{"compound": "SrMn₂Sn₂ intermetallic", "space_group": "Cmcm", "method": "PBE", "magnetization M [μB/atom]": 0.00}
{"compound": "LiNbO3-type magnesium metasilicate", "method": "HSE06@PBE", "computed energy gap [eV]": 7.00, "lab value": "MgSiO3 (enstatite, Pbca): band gap 8.8 eV (300 K, normal-incidence specular reflectance)"}
{"compound": "ε-titanium hydride", "method": "PBEsol", "mean density of states in a window of roughly ±0.2 eV centred on EF [states/eV per atom]": 0.376, "average vF [10⁵ m/s]": 2.479, "Hill shear modulus [GPa]": 26.75, "polycrystalline Young's modulus (Hill) [GPa]": 75.77, "stiffness matrix element C11 [GPa]": 237.1, "stiffness matrix element C12 [GPa]": 109.7}
{"compound": "tantalum niobium sulfide (TaNbS₄)", "space_group": "P3̄m1", "method": "r2SCAN+D3(BJ)", "E_form [eV per atom]": -1.26}